First-principles data

Calculations on an O atom (bonded to 5 Zn at 1.98 to 2.20 Å) in amorphous Ga-Zn oxide (Ga:Zn = 1:5) (defect-free, quenched sample 7) with LAK on r2SCAN geometries (remark: such values missed their lab check; a learned potential made the glass) yield a C_Q (e²qQ/h) of ¹⁷O of 2.15 MHz.
With r²SCAN, we obtain for an O atom (bonded to 1 In, 1 Ga and 2 Zn; 2.63 Å from the defect) at an O vacancy (charge 0; the missing O was bonded to 2 In and 1 Ga; nearest metals Zn at 1.5 Å, Ga at 1.8 Å, In at 2.2 Å, In at 2.4 Å and In at 3.7 Å) in a-In–Ga–Zn–O with cation ratio In:Ga:Zn = 1:2:1 (remark: such values missed their lab check; a learned potential made the glass) a C_Q (e²qQ/h) of ¹⁷O of -4.81 MHz and a quadrupolar asymmetry of 0.61.
Calculations on an O atom (bonded to 1 In and 2 Ga; 3.04 Å from the defect) at interstitial H (charge -1; as a hydroxyl; nearest metals Ga at 2.4 Å, Ga at 2.7 Å, In at 2.7 Å, Ga at 2.8 Å and In at 3.2 Å) in amorphous In-Ga-O with In:Ga = 1:5 with HSE06 on r2SCAN geometries (remark: such values missed their lab check; a learned potential made the glass; it may ionize in a larger cell; metals trap two of the electrons, and in HSE06 such forms are almost never as stable as charge +1; the sign means little, as η is near 1) yield a C_Q (e²qQ/h) of ¹⁷O of 4.61 MHz.
With HSE06 on r2SCAN geometries, we obtain for an O atom (bonded to 2 Ga and 1 Zn; 3.34 Å from the defect) at interstitial H (charge -1; as a hydroxyl; nearest metals Ga at 2.4 Å, Ga at 2.6 Å, Zn at 2.6 Å, Ga at 2.7 Å and Zn at 2.9 Å) in amorphous Ga-Zn-O with Ga:Zn = 5:1 (remark: such values missed their lab check; a learned potential made the glass; metals trap two of the electrons; includes a lasting rearrangement of the glass) a C_Q (e²qQ/h) of ¹⁷O of 5.75 MHz.
Calculations on an O atom (bonded to 2 In and 1 Zn; 3.56 Å from the defect) at an O vacancy with one H 4.4 Å away (charge -1; as H on metal; the missing O was bonded to 2 In and 2 Zn; the metals nearest to the vacant site are In at 1.8 Å, In at 2.0 Å, Zn at 2.2 Å, Zn at 3.2 Å and In at 3.5 Å) in amorphous In-Zn oxide (In:Zn = 2:1) with HSE06 on r2SCAN geometries (remark: such values missed their lab check; a learned potential made the glass; the structure isn't a minimum in HSE06; it may ionize in a larger cell; metals trap two of the electrons, and in HSE06 such forms are almost never as stable as charge +1) yield a C_Q (e²qQ/h) of ¹⁷O of 5.21 MHz.
With HSE06 on r2SCAN geometries, we obtain for an O atom (bonded to 3 Ga; 3.74 Å from the defect) at an O vacancy (charge +2; the missing O was bonded to 4 Ga; nearest metals Ga at 2.1 Å, Ga at 2.1 Å, Ga at 2.3 Å, Ga at 2.4 Å and Ga at 3.1 Å) in amorphous-phase Ga2O3 (remark: such values missed their lab check; a learned potential made the glass) a C_Q (e²qQ/h) of ¹⁷O of 6.22 MHz.
Calculations on an O atom (bonded to 2 Ga and 1 Zn; 3.06 Å from the defect) at an O vacancy with one H 2.2 Å away (charge -1; as H on metal; the missing O was bonded to 1 Ga and 3 Zn; the metals nearest to the vacant site are Ga at 1.5 Å, Zn at 1.7 Å, Zn at 1.8 Å, Zn at 2.0 Å and Ga at 3.3 Å) in amorphous Ga-Zn-O with Ga:Zn = 1:1 with r²SCAN (remark: such values missed their lab check; a learned potential made the glass; metals trap two of the electrons) yield a C_Q (e²qQ/h) of ¹⁷O of 5.18 MHz and a quadrupolar asymmetry of 0.86.
With LAK on r2SCAN geometries, we obtain for an O atom (bonded to 1 Ga and 2 Zn; 2.77 Å from the defect) at interstitial H (charge +1; as a hydroxyl; nearest metals Zn at 2.3 Å, Zn at 2.4 Å, Ga at 2.5 Å, Zn at 2.6 Å and Ga at 2.7 Å) in amorphous In-Ga-Zn oxide (In:Ga:Zn = 1:3:6) (remark: such values missed their lab check; a learned potential made the glass) a C_Q (e²qQ/h) of ¹⁷O of 3.71 MHz.
Calculations on an O atom (neighbours Ga at 1.84 Å (which has 4 O), Ga at 1.86 Å (4 O), In at 2.24 Å (5 O); 2.74 Å from the defect) at an O vacancy holding one H (charge +1; as H on metal; the missing O was bonded to 2 In and 1 Ga; nearest metals In at 1.9 Å, In at 2.1 Å, Ga at 2.8 Å, Zn at 3.3 Å and Ga at 3.4 Å) in a-In–Ga–Zn–O with cation ratio In:Ga:Zn = 1:3:2 with LAK on r2SCAN geometries (remark: such values missed their lab check; a learned potential made the glass) yield a C_Q (e²qQ/h) of ¹⁷O of 5.71 MHz and a quadrupolar asymmetry of 0.38.
Calculations on an O atom (bonded to 2 In and 1 Zn at 1.91 to 2.15 Å) in a-In–Ga–Zn–O with cation ratio In:Ga:Zn = 2:1:2 (no defects, quench #7) with r2SCAN with semicore states (remark: such values missed their lab check; a learned potential made the glass) yield a C_Q (e²qQ/h) of ¹⁷O of -5.18 MHz.
Calculations on an O atom (bonded to 1 In, 1 Ga and 1 Zn at 1.87 to 2.12 Å) in a-In–Ga–Zn–O with cation ratio In:Ga:Zn = 2:1:3 (no defects, quench #4) with LAK on r2SCAN geometries (remark: such values missed their lab check; a learned potential made the glass) yield a C_Q (e²qQ/h) of ¹⁷O of 5.32 MHz.
Calculations on an O atom (bonded to 3 In and 1 Ga at 1.93 to 2.33 Å) in amorphous In-Ga-O with In:Ga = 1:2 (no defects, quench #7) with r2SCAN with semicore states (remark: such values missed their lab check; a learned potential made the glass) yield a C_Q (e²qQ/h) of ¹⁷O of 2.17 MHz.
Calculations on an O atom (bonded to 1 In, 1 Ga and 1 Zn; 2.92 Å from the defect) at an O vacancy (charge +2; the missing O was bonded to 1 Ga and 3 Zn; nearest metals Ga at 1.8 Å, Zn at 2.0 Å, Zn at 2.3 Å, Zn at 2.5 Å and Ga at 2.9 Å) in amorphous In-Ga-Zn oxide (In:Ga:Zn = 1:1:4) with LAK on r2SCAN geometries (remark: such values missed their lab check; a learned potential made the glass) yield a C_Q (e²qQ/h) of ¹⁷O of 4.73 MHz.
Calculations on an O atom (of a hydroxyl; neighbours In at 2.15 Å (which has 5 O), In at 2.23 Å (5 O), In at 2.44 Å (6 O); H at 0.983 Å; 0.98 Å from the defect) at interstitial H (charge +1; as a hydroxyl; nearest metals In at 2.6 Å, In at 2.8 Å, In at 2.9 Å, In at 2.9 Å and In at 3.1 Å) in amorphous In-Zn-O with In:Zn = 5:1 with HSE06 on r2SCAN geometries (remark: such values missed their lab check; a learned potential made the glass) yield a C_Q (e²qQ/h) of ¹⁷O of -5.93 MHz and a quadrupolar asymmetry of 0.51.
Calculations on an O atom (bonded to 2 In and 2 Zn at 1.94 to 2.35 Å) in a-In–Ga–Zn–O with cation ratio In:Ga:Zn = 2:3:1 (no defects, quench #4) with r2SCAN with semicore states (remark: such values missed their lab check; a learned potential made the glass) yield a C_Q (e²qQ/h) of ¹⁷O of -3.15 MHz.
Calculations on an O atom (bonded to 3 In and 1 Ga; to 2 In and 1 Ga without the defect; 3.54 Å from the defect) at interstitial H (charge +1; as a hydroxyl; nearest metals Ga at 2.5 Å, In at 2.5 Å, Ga at 2.7 Å, In at 2.7 Å and Ga at 3.0 Å) in amorphous In-Ga oxide (In:Ga = 3:1) with r²SCAN (remark: such values missed their lab check; a learned potential made the glass; includes a lasting rearrangement of the glass; the sign means little, as η is near 1) yield a C_Q (e²qQ/h) of ¹⁷O of -2.97 MHz and a quadrupolar asymmetry of 0.91.